DFT results

Formula & Symmetry & Case & Method & Remark & Result \\
\hline
LaNbPO & P4/nmm & (100) surface, 6.0 Å film & MS0 & - & near-Fermi-level density of states (DOS, window half-width ≈ 0.2 eV) 0.673 states/eV per atom \\
W$_{2}$MoS$_{4}$Te$_{2}$ & - & neutral point defect Mo$_{Te}$ (next to 1 Mo and 2 W) in a sheet, 27-atom simulation cell, with respect to the elemental phases & HSE06 hybrid DFT & doubtful: it includes the strain energy of another functional's geometry & E$_{f}$ 4.0 eV \\
SrBi2O4 & C2/m & Pd substituting for Bi (site 2 of 2), 25% Pd & vdW-DF-C09 & doubtful: the moment doesn't fit the electron count, so bands are partly filled on this k-mesh & calculated largest spacing between adjacent energy levels near the Fermi level 0.207 eV; calculated ε(lowest unoccupied) − ε(highest occupied) 0.000 eV \\
BeV2O6 & C2 & - & HSE06 hybrid DFT & - & length of lattice vector a 9.277 Å; unit-cell parameter b 3.653 Å; lattice parameter c 6.361 Å \\
Ti$_{6}$RuFe & I4/mmm & - & HSE06 hybrid DFT & doubtful: it includes the strain energy of another functional's geometry & formation enthalpy -0.2 eV/atom \\
Hf$_{3}$Te$_{2}$ & I4/mmm & point defect Sn$_{Hf}$ (10-fold site), 1/15 substitution & HSE06+D3(BJ) & - & near-Fermi-level density of states (DOS, window half-width ≈ 0.4 eV) 0.340 states/eV per atom \\
Sc$_{2}$HfIr$_{2}$(11$\bar{2}$0) surface & P$\bar{3}$m1 & 4.5 Å thick film & r2SCAN+SOC & - & vacuum work function 3.6 eV \\
BaSiSe3 & C2/m & (001) surface, 10.7 Å film & vdW-DF3-opt1 & doubtful: it includes the strain energy of another functional's geometry & surface energy per unit area 0.3 J m-2 \\
FrAgF5 & C2/m & neutral F vacancy (site 2 of 3), 28-atom cell & DFT (PBEsol) & doubtful & near-Fermi-level density of states (DOS, window half-width ≈ 0.4 eV) 0.284 states/eV per atom \\
IrO2 & P42/mnm & neutral O vacancy, 24-atom cell & LAK & - & near-Fermi-level density of states (DOS, window half-width ≈ 0.4 eV) 0.477 states/eV per atom \\
CaLa$_{4}$N$_{4}$(0 0 1) surface & I4/m & 10.5 Å thick film & HSE06 hybrid DFT & - & vacuum work function 2.2 eV \\
PtAuGa$_{2}$ & P$\bar{3}$m1 & neutral point defect Vac$_{Ga}$, 36-atom simulation cell, with respect to the elemental phases & DFT (PBEsol) & - & E$_{f}$ 1.7 eV \\
MgSb2F8 & - & sheet & HSE06 hybrid DFT & - & calculated largest spacing between adjacent energy levels near the Fermi level 6.646 eV; calculated ε(lowest unoccupied) − ε(highest occupied) 6.646 eV \\
Li$_{9}$Mg$_{2}$CoO$_{3}$ & P$\bar{3}$m1 & - & DFT (PBEsol) & doubtful: the run may have ended in a false, metastable or unconverged electronic or spin state & calculated band gap 0.0 eV \\
W$_{7}$Mo & Im$\bar{3}$m & neutral point defect Vac$_{W}$ (next to 2 Mo and 6 W), 32-atom supercell & r2SCAN meta-GGA & - & average outward breathing displacement of the defect's nearest neighbours -0.022 Å; largest displacement of a host atom 0.027 Å \\
Ge7Si5 & Pm & neutral Ge vacancy (site 6 of 7), 24-atom cell, Si-rich & DFT-LDA & doubtful: it includes the strain energy of another functional's geometry & E$_{f}$ 3.6 eV \\